Calculated properties

Within r2SCAN+rVV10//rev-vdW-DF2, Rh2Si (101) (Pnma) (outer planes as cut: Rh/Rh/Si/Rh at depths of 0.0/0.8/1.2/1.4 Å, axes: 5.5 × 3.9 × 7.4 Å) (remark: not checked against measurements) is found to have a surface energy per unit area (at mid-range chemical potentials) of 2.85 J/m².
a cubic MgO (110) slab model (rock salt, Fm-3m, 5 cation layers, no substrate) (bare) was studied in one-shot HSE06 on r2SCAN+rVV10 orbitals and geometries (remark: not checked against measurements), where its surface energy per unit area (mean of both faces) equals 2.43 J/m² and its energy relative to the bulk rock salt (Fm-3m) phase equals 752.4 meV per cation.
Within LDA on r2SCAN+rVV10 geometries, an unsupported (-111) nanosheet comprising 5 cationic layers of m-ZrO2 (P21/c) (at -3% biaxial strain, bare) (remark: not checked against measurements) is found to have a surface energy per unit area (mean of both faces, relative to the equally strained crystal) of 1.20 J/m², an energy relative to the unstrained bulk monoclinic (P21/c) phase of 342.6 meV per cation, a parent-crystal energy at the film's strain, referenced to the bulk monoclinic P21/c phase at zero strain of 30.9 meV per cation and an abs(E_vac(top face) − E_vac(bottom face)) of 0.00 eV.
a free-standing (100) film of 6 cation layers cut from monoclinic (P21/c) HfO2 (with 2 HCl taken up on each face per 27 Å² cell) was studied in r2SCAN+rVV10 (remark: not checked against measurements), where its surface energy per unit area (mean of both faces, relative to the crystal and free HCl at 0 K) equals -0.15 J/m², its formation energy relative to monoclinic P21/c bulk and gas-phase HCl at 0 K equals -43.7 meV per cation and its [E(slab + n HCl) − E(bare slab) − n E(HCl)]/n equals -2.000 eV.